DFT results

| Crystal | System | Method | Remark | Shortest bond from adsorbate Mo to surface Mo [Å] | Nearest-neighbour C_ads–Mo_surf distance [Å] | Nearest-neighbour H_ads–Mo_surf distance [Å] | Longest C-C bond length in the adsorbate [Å] | d_max(Mo-C) within the adsorbate [Å] | d_max(Mo-H) within the adsorbate [Å] |
|---|---|---|---|---|---|---|---|---|---|
| MoH2Cp2 adsorbed on Mo(110) precovered with 10.3 CO per nm² | surface cell area 1.75 nm² | rev-vdW-DF2 | an adsorbate's ring lies on the surface, and has nearly left its metal; an adsorbed state may be short-lived | 2.75 | 2.14 | 1.89 | 1.51 | 2.47 | 2.08 |